Computed values

PET-OMat-S (machine-learned potential) predicts that the (001) surface plane of Co$_2$Pd$_3$Ni$_4$ (space group C2/m, No. 12) (slab thickness = 11.0 Å) has a surface formation energy of 1.94 J m⁻².

HSE06 hybrid DFT gives the (110) surface plane of Sc$_4$ZrRu$_5$ (space group P4/mmm, No. 123) (slab thickness = 4.5 Å) (remark: doubtful: it includes the strain energy of another functional's geometry) a surface formation energy of 2.17 J m⁻².